Computed values

TiC (titanium carbide) [P-6m2, No. 187] / PET-OMat-S (machine-learned potential) / lowest optical phonon at the zone centre (negative if imaginary): -120.7 cm⁻¹
Ru2SiZr [Fm-3m, No. 225], under 3 GPa / DFT-PBEsol / lowest optical phonon at the zone centre (negative if imaginary): 225.6 cm⁻¹ / mean lattice thermal conductivity at 300 K: 16.54 W/(m K) / mean lattice thermal conductivity at 300 K with a single isotope of each element: 18.60 W/(m K)
AlAs4Ga2In [Pmm2, No. 25], +0.8% (100) biaxial strain / DFT-HSE06 / lowest optical phonon at the zone centre (negative if imaginary): 58.42 cm⁻¹
Rb2ZnF6 [Fm-3m] / vdW-DF-cx / lowest optical phonon at the zone centre (negative if imaginary): 69.53 cm⁻¹